Computed values

The reaction [C2H3O2]* + RuCpEt(CO)2 → [C2H3O2]Ru(C5H5)Et(CO)* + CO (RuCpEt(CO)2 = dicarbonyl(cyclopentadienyl)(ethyl)ruthenium) at a full inhibitor layer of acetic acid (bound by AcOH → C2H3O2* + ½ H2; 7.6 per nm²), less one molecule per cell, on bare Ru(0001) (1.57 nm² cell, gas at 10 Pa) was studied in transition-state theory on optB88-vdW//r²SCAN+rVV10 (remark: not checked against measurements; from a constrained structure, not a true saddle; with estimated vibrations), where its log10 of the rate constant from the adsorbed state in s⁻¹ at 250 °C equals -15.4.